Crystal	Space group	System	Functional	Remark	Result
Zr(OH)F$_{3}$ + H$_{2}$O → Zr(OH)$_{2}$F$_{2}$ + HF (gas-phase protonolysis)	-	-	CCSD(T)//ωB97X-D3(BJ)	the same calculation in ωB97M-V missed its lab check on activation energies; the saddle lies below the separated products; its basis overbinds saddles with such heavy atoms, so the barrier is probably too low	ΔH‡ (298 K, singlet path, vs. separated reactants) 5.5 kJ mol⁻¹
amorphous ternary oxide containing indium and gallium in a mole ratio of 1 to 5	-	O atom (neighbours Ga at 1.85 Å (which has 4 O), Ga at 1.96 Å (4 O), Ga at 1.97 Å (4 O); 1.74 Å from the defect) at an O vacancy with one H 3.0 Å away (charge 0; as H on metal; the missing O was bonded to 3 Ga; the metals nearest to the vacant site are Ga at 1.6 Å, Ga at 1.8 Å, Ga at 2.2 Å, Ga at 3.5 Å and Ga at 3.5 Å)	LAK on r2SCAN geometries	a learned potential made the glass; this form is never the stable one in HSE06	N$_{s}$↑ − N$_{s}$↓ in the atom's PAW sphere 0.011 electrons; p-orbital spin population in the atom's PAW sphere 0.062 electrons
F-terminated m-HfO$_{2}$($\bar{1}$11) (18.3 F nm⁻²)	-	C atom (bonded to 2 H and C, and to Hf of the surface) of intact adsorbed AlEt3, adsorbate coverage of 0.76 per nm²	r2SCAN ΔSCF on r2SCAN+rVV10 geometries	not checked against measurements; the surface is metastable, as it has a lower form; partly dissociated, with a bond stretched by over 18%; a bond of the surface opens	ΔE$_{B}$(C 1s) with C bonded to 2 H, C and Al in gas-phase AlEt3 as zero 0.90 eV; initial-state part of the C 1s binding-energy shift relative to C bonded to 2 H, C and Al in gaseous AlEt3 2.40 eV; ΔE$_{FS}$, final-state C 1s shift relative to C with 2 H, C and Al neighbours in free triethylaluminium -1.50 eV
CdTe (cadmium telluride)	-	complex formed by a phosphorus substitutional on tellurium and a vacancy on the tellurium sublattice (PTe–VTe), charge +1, Cs symmetry, local vibrational mode: the 2nd highest of 4 found about its light atoms	HSE06 at r2SCAN's lattice	-	harmonic vibrational frequency (64-site supercell, single k-point) 315 cm^-1
zinc-blende ZnSe	F-43m	As on Se's site, net spin 0 μB at charge +1 and 1 μB at charge 0	r²SCAN	one vibration describes it poorly; one charge would lose its carrier to a band; such barriers missed their lab check, and real ones can be far lower	classical thermal barrier for electron capture from the 1D configuration-coordinate model, starting charge state +1 0.00 eV
amorphous ternary oxide containing indium and gallium in a mole ratio of 1 to 2	-	O atom (bonded to 2 In and 1 Ga at 1.84 to 2.09 Å), non-defective cell, melt-quench realization 3	HSE06 on r2SCAN geometries	such values missed their lab check; a learned potential made the glass	¹⁷O quadrupolar coupling constant C_Q 5.17 MHz
antipolar orthorhombic (Pbca) ZrO2 with Al on 6.25% of the cation sites and compensating vacancies on 1.56% of the O sites, with the dopants filling adjacent cation planes in turn, normal to the polar phase's b axis	-	stress-free, Zr30Al2O63 cell	r²SCAN	not checked against measurements	energy relative to the polar orthorhombic Pca2_1 phase 9.4 meV per formula unit
amorphous InGaZnO4 of low density (4.75 g/cm³)	-	hydroxyl's O at interstitial H (charge +1)	HSE06 on r2SCAN geometries	such values missed their lab check; a learned potential made the glass; some sites aren't minima in HSE06; some sites include a lasting rearrangement of the glass	site-averaged magnitude of C_Q for ¹⁷O (33 sites) 5.91 MHz; minimum absolute nuclear quadrupole coupling constant C_Q of oxygen-17 among 33 sites 3.72 MHz; largest absolute ¹⁷O NQCC (C_Q) of 33 oxygen sites 8.00 MHz; variability (1 SD) in the magnitude of the ¹⁷O QCC (C_Q) across 33 sites 1.09 MHz
4H-silicon carbide	P6$_{3}$mc	complex formed by a fluorine substitutional on carbon and a vanadium substitutional on silicon, 4H polytype, charge +3, spin 1/2, on the quasi-cubic site of C and the quasi-cubic site of Si, about C1 symmetry, nucleus: C with 3 Si at 1.86 to 1.89 Å and 1 V at 1.91 Å, 1.91 Å from the atom with the most spin	r2SCAN on HSE06 geometries	in a test radical the isotropic part was over 25% off the all-electron value	¹³C isotropic hyperfine parameter a$_{iso}$ -13.8 MHz; dipolar part of the ¹³C hyperfine interaction, (A∥ − A$_{iso}$)/2 1.72 MHz
cubic yttrium oxide	-	complex formed by a hafnium substitutional on yttrium and a nitrogen substitutional on oxygen (HfY–NO), charge +1, spin 1/2, on the Y site with 6 O at a mean 2.28 Å, about C1 symmetry, nucleus: O with 1 Hf at 2.11 Å and 3 Y at 2.36 to 2.38 Å, 2.77 Å from the atom with the most spin	HSE06	-	¹⁷O principal hyperfine coupling constant (smallest in magnitude) -9.63 MHz; oxygen-17 hyperfine interaction tensor eigenvalue with the middle absolute value -9.76 MHz; oxygen-17 hyperfine interaction tensor eigenvalue farthest from zero -34.7 MHz; core correction A$_{1c}$ to the ¹⁷O Fermi-contact hyperfine coupling 6.84 MHz
BiSbTe$_{3}$	P2/m	gallium substitutional on antimony (GaSb), chemically ordered alloy	r2SCAN+rVV10 with HSE06 band edges	a further charge may be stable; a charge may not be stable; this method missed its lab check	most positive stable charge state 0.00 e
a shorted capacitor of tetragonal (P4mm) PbZr0.5Ti0.5O3 (001) between Cu(001) electrodes	-	16 cation planes thick, ending in (Zr,Ti)O2 below and PbO above, ordered alloy, fcc Cu strained to fit the film, single domain, polarized toward the top interface, at the interface that the polarization points away from	r2SCAN+rVV10	not checked against measurements	areal density of Ti(film)–Cu(electrode) contacts 12.6 per nm²; shortest distance from a film titanium atom to an electrode copper atom 2.93 Å; mean interfacial bond length between film Ti and electrode Cu 2.96 Å
InP (indium phosphide)	-	gallium substitutional on phosphorus (GaP), charge +3, spin 1/2, about Cs symmetry, nucleus: Ga with 1 P at 2.67 Å and 3 In at 2.78 to 3.02 Å, part of the defect and with the most spin	HSE06	this charge is never the stable one	atomic spin population (Voronoi partitioning) 0.284 electrons; N$_{s}$↑ − N$_{s}$↓ in the atom's PAW sphere -0.012 electrons; p-orbital spin population in the atom's PAW sphere 0.205 electrons; d-orbital spin population in the atom's PAW sphere 0.009 electrons
P atom replacing Mo at the coincident-lattice interface between tetragonal MoSi$_{2}$(110) and the O-terminated (0001) face of α-quartz SiO$_{2}$	-	lowest-energy site, one solute atom per 1.59 nm², 9:7 surface unit cell match, twist angle 19°, SiO$_{2}$ strain 4.4% and 4%	r²SCAN	an idealized interface, with no sites tried inside the SiO2; the partner has distorted	nearest Si neighbor distance of the P solute 2.46 Å; nearest Mo neighbor distance of the P solute 2.53 Å; nearest O neighbor distance of the P solute 3.15 Å; QTAIM charge of the P solute -0.71 e; Voronoi cell volume of the P solute 16.3 Å^3
N$_{2}$H$_{4}$ adsorbed on the hydroxylated (010) surface of β-Ga$_{2}$O$_{3}$ bearing 5.8 terminal OH/nm² and 5.8 bridging OH/nm²	-	0.73 intact molecules per nm²	rev-vdW-DF2//r2SCAN+rVV10	not checked against measurements	adsorption energy, negative when adsorption is favourable -1.36 eV
single nickel atom on the (111) face of platinum	-	adsorption only, no surface reaction	RPBE	the same calculation in r2SCAN+rVV10 missed its lab check	single-atom adsorption strength relative to the gas-phase atom (higher = more strongly bound) 3.39 eV
gas-phase protolysis Cu(dmap)2 + CH3CH(CH3)OH → Cu(CH3CH(CH3)O)(dmap) + Hdmap	-	Hdmap: 1-dimethylamino-2-propanol, dmap: 1-dimethylamino-2-propoxide	ωB97X-D3(BJ)	-	length of the new copper–oxygen bond in the first reaction product 1.80 Å; Mayer bond index for the Cu-O bond formed in the first product 0.90; partial atomic charge (Hirshfeld) on Cu in product 1 0.60 e; interatomic distance R(H-O) of the newly created bond in the second product 0.97 Å; Mayer bond order of the new H-O bond in the second product 0.96
H adatom on Ir(111) precovered with 2.9 PF$_{3}$ per nm²	-	1.03 nm² of surface per periodic cell	rev-vdW-DF2	-	minimum bond length from adsorbed-species hydrogen to surface iridium 1.60 Å
bare Mo(110)	-	band of the C-O stretch of O bonded to C and two Mo (the 3rd highest in wavenumber of 3 such; one mode per cell) at the reacting site after the step Ru(dmbd)(CO)3 → Ru(dmbd)(CO)2* + CO* (dmbd = 2,3-dimethylbutadiene), 1.1 nm² cell	r2SCAN+rVV10	the product may have lower forms	d$_{avg}$ of the bonds involved in the stretching mode 1.338 Å; k$_{∥}$ (Cartesian, interatomic, along the bond) 26.6 eV/Å²
wurtzite AlN	P63mc	S on N's site next to Zr on Al's site, charge 0, spin 1, about C3v symmetry, nucleus: N with 4 Al at 1.92 to 1.96 Å and 1 Zr at 2.46 Å, 2.46 Å from the atom with the most spin	r2SCAN on HSE06 geometries	-	¹⁴N quadrupole coupling constant e²qQ/h 0.38 MHz; atomic spin population (Voronoi partitioning) 0.070 electrons
rupture of the Si–N bond of Si(NH$_{2}$)(OH)$_{2}$-N(SiH$_{3}$)$_{2}$ (a molecular model of silicon nitride) by the OH⁻ anion together with the N(CH$_{3}$)$_{4}$⁺ cation in water	-	with 3 extra water molecules treated explicitly, 1 mol L⁻¹ preassembled etchant, via an associative pathway	PBE0-D3(BJ)/SMD//B3LYP-D4	this method missed its lab check	ΔG of the reactant complex vs. separated reactants (25 °C) -20.7 kJ mol⁻¹; ΔG of TS1 for Si-O bond formation at 25 °C with respect to the separate reactants 44.8 kJ mol⁻¹; relative free energy ΔG of the adduct IM1 at 25 °C (separated reactants taken as zero) 17.4 kJ mol⁻¹; ΔG of TS2 vs. separated reactants (H transfer, 25 °C) 32.2 kJ mol⁻¹; relative free energy at 25 °C of the adduct formed as the second intermediate, with the sum of the isolated reactants set to zero 4.1 kJ mol⁻¹; ΔG(INT3, adduct) vs. separated reactants at 25 °C -6.0 kJ mol⁻¹
HfZrO$_{4}$ (HZO)	Pc	rhodium substitutional on hafnium (RhHf), spin magnetic moments of 0 and 1 μB in charge states -3 and -4, respectively, metastable in charge state -3	HSE06	it has rearranged away from the named sites; one charge is never the lowest (negative U); the host also self-traps holes; such values missed their lab check	emission linewidth at 0 K for hole capture by the -4 charge state 0.49 eV
adsorbed I atom on the Si-terminated (011) surface of IrSi (cell axes b < a < c) carrying 5.1 preadsorbed F per nm²	-	1.57 nm² of surface per periodic cell	rev-vdW-DF2	this method missed its lab check on clean surfaces	surface binding energy of the adsorbate, E$_{b}$ (negative if bound) -2.48 eV; ΔΔE_ads vs. clean surface (positive = weaker binding) 0.08 eV
bare NiAl(110)	-	ordered monolayer of the phosphonic acid C10H6F17O3P (R-PO(OH)2 → RPO3H* + ½ H2, R = 1H,1H,2H,2H-perfluorodecyl)	rev-vdW-DF2	this kind of calculation missed its lab check	packing density with the lowest energy per molecule among 2.47, 2.89 and 3.46 2.89 molecules/nm²
diamond-cubic Ge	Fd-3m	interstitial vanadium (V, which isn't a vacancy), in its lowest form at each charge	HSE06	a doubtful electronic state	charge-state +1 relaxation volume, Fermi level pinned to the valence band edge 12.3 Å^3; relaxation volume in charge state +1 with the Fermi level at the conduction band minimum 20.4 Å^3; min. slope of formation energy vs. (001) biaxial tensile strain across orientational variants of the defect, q = +1, E$_{F}$ = VBM -87 meV/%; largest (most positive) strain derivative of the formation energy among defect orientations, (001) biaxial tension, charge state +1, Fermi level at the valence band maximum -65 meV/%; strain derivative of the defect formation energy for uniaxial stress along [110] (tensile strain positive), charge state +1, E$_{F}$ at the VBM, minimum over defect orientations -43 meV/%; upper limit over orientations of the formation energy vs. tensile strain slope, uniaxial stress along [110], charge +1, Fermi energy at the valence band edge -32 meV/%
MgO	Fm-3m	Zn on Mg's site, charge +1, spin 1/2, about D2h symmetry, nucleus: Mg with 6 O at 2.06 to 2.23 Å, 2.23 Å from the atom with the most spin, mean of 2 alike	r2SCAN on HSE06 geometries	-	²⁵Mg NQCC 4.90 MHz; atomic spin population (Voronoi partitioning) 0.003 electrons
ZrSi2	Cmcm	Ta migration by the vacancy mechanism, on Zr's site, paired with a vacancy of Zr, axes c < a < b, rich limits set by the pure elements or spontaneous vacancies, ignoring other compounds	optB86b-vdW on r2SCAN geometries	the same calculation in r2SCAN missed its lab check; diffusion in real samples may be far faster	E$_{a}$ for diffusion, equilibrium c$_{v}$, Zr-rich 8.44 eV; E$_{a}$ for diffusion, equilibrium c$_{v}$, Si-rich 6.43 eV
a-GeSe	-	reaction Ge-Se + NH3 → Ge-NH2 + H-Se of one molecule with one Ge-Se bond, lowest value found among bonds of this type	r2SCAN+rVV10	this method missed its lab check on reaction energies; a learned potential made the glass	energy of reaction from the separated gas molecule and glass, negative when energetically favored 0.42 eV
parallel bilayer of H-WTe2 on ZrS2 midway between AbC AbA and AbC BcB stacking	-	stacking notation starts at the bottom, capitals mark anions, common in-plane lattice imposed on the layers	LDA	not checked against measurements; rough, as the gap is nearly or fully closed	energy relative to AbC AbA stacking 35.20 meV per unit cell; interlayer spacing d (between the facing atomic planes) 3.124 Å; electrostatic potential jump from the vacuum below to the vacuum above 637.8 mV
reaction Cu(hfac)2(g) + 16 O3(g) + 5 H2(g) → Cu(s) + 10 CO2(g) + 16 O2(g) + 12 HF(g)	-	hfac: hexafluoroacetylacetonate	r2SCAN+rVV10//rev-vdW-DF2	this method missed its lab check, putting depositions too far uphill	ZPE-uncorrected reaction energy (electronic energies only) -67.29 eV; reaction free energy at 200 °C with each gas at 1 bar -78.24 eV; reaction free energy at 300 °C with each gas at 1 bar -80.65 eV; reaction free energy at 400 °C with each gas at 1 bar -83.03 eV
additional Cl atom in a-Ta$_{75}$Si$_{25}$	-	mean across simulation boxes, uncorrected for zero-point motion	RPBE on rescaled r2SCAN geometries	not checked against measurements; a most stable site has a host atom moved to another place, and a lower one may have been missed; the glass itself settled at a site, which makes this unsure; a learned potential made the glass	absorption energy per atom at the most stable site relative to Cl$_{2}$ gas 1.16 eV
near-interface Si dangling bond (back bonds: 2 Si, 1 O) in HfSiO$_{4}$ on Si(001)	-	0.7 Å into the Si from interface 1, the upper (001) face of Si against HfSiO4, total charge 0, reaction: Si• + HF → Si-F + H	RPBE	one path at one site in one model; the released atom ends up bonded, not free; not checked against measurements	E$_{IS}$ − E(DB⁰) − E(HF, gas) 0.19 eV; transition-state energy relative to the isolated neutral dangling bond and gas-phase HF 0.99 eV; energy of the final state with respect to the neutral dangling bond plus free HF -0.51 eV